Calculated properties

monoclinic CuLa2NiPd (P21/m, monoclinic) by DFT (r2SCAN) => Pd quadrupolar coupling constant CQ (absolute value) 193 MHz, Pd NQR frequency ν_NQR (highest line) 55.2 MHz, EFG Vzz (Cu) -1.11 ×10²¹ V/m², asymmetry parameter η of the Cu EFG tensor 0.99, Cu quadrupolar coupling constant CQ (absolute value) 5.91 MHz, Cu NQR frequency ν_NQR (highest line) 3.41 MHz
NaCa2AtO6 (P21/c) by r2SCAN shifted to the HSE06 gap => refractive index n along [010] at λ = 589 nm 1.94, refractive index at 589 nm at 18° to the c axis 1.96, n(589 nm) at 51° from the a axis 1.98